compound	symmetry	functional	average bond length from C to its 6 closest atoms [Å]
scandium tantalum carbide (Sc2TaC2)	C2/c, #15	DFT (r2SCAN)	2.271